Calculated properties

Within r²SCAN+SOC, Cu2AgB (R3m) is found to have a density of states within about 0.2 eV of the Fermi level of 0.322 states/eV per atom.
PdPtAuCu2 (Cm) (at 2.5 GPa) was studied in rev-vdW-DF2, where its density of states within about 0.2 eV of the Fermi level equals 0.435 states/eV per atom.